Sn_Hf in monoclinic hafnium dioxide (charge -1, spin 1/2, about C1 symmetry, nucleus: Hf with 7 O at 2.06 to 2.23 Å, 4.0 Å from the atom with the most spin, mean of 2 alike) was studied in DFT-HSE06 (remark: this charge is never the stable one; the isotropic part lacks core polarization), where its principal ¹⁷⁷Hf hyperfine value (smallest in size) equals 6.01 MHz, its principal ¹⁷⁷Hf hyperfine value (middle in size) equals 6.46 MHz and its principal ¹⁷⁷Hf hyperfine value (largest in size) equals 8.48 MHz.